DFT results

Rb3NaAuICl2 (Pm)
functional: HSE
volume: 38 Å3/atom

ScGaN2 (Pmn21), on the lattice of ScInN2
functional: r²SCAN
⟨dNN⟩: 2.083 Å
Ga-site bond length averaged over the 4 nearest neighbours: 2.088 Å

trigonal Sn3Pt2S8Se2 (P3m1, no. 156), -1% [11-20] uniaxial strain
functional: DD-r2SCANH
calculated direct band gap: 2.180 eV

monoclinic ordered CuGaS0.5Te1.5 (C2, no. 5)
functional: HSE
shortest center-to-vertex distance in the Ga coordination polyhedron: 2.347 Å
longest Ga bond length in the first coordination shell: 2.643 Å

cubic MgO2 (Pa-3, no. 205), (001)-plane biaxial strain: -4.5%
functional: r²SCAN
volume: 9 Å3/atom

tetragonal MgTa2Ti (P4/mmm, no. 123)
functional: EAM (force field)
lowest Γ-point phonon frequency excluding acoustic modes (imaginary reported as negative): 55.47 1/cm

tetragonal LaScSb (I4/mmm, no. 139)
functional: PET-OMAD-S (machine-learned potential)
E_f: -0.9 eV/atom

RbK3Na2As2 (P3m1)
functional: HSE
lattice parameter a: 5.362 Å
lattice constant c: 10.80 Å
theoretical density: 2.460 g/cm³
⟨dNN⟩: 3.304 Å
shortest center-to-vertex distance in the As coordination polyhedron: 3.096 Å
longest As bond length in the first coordination shell: 3.096 Å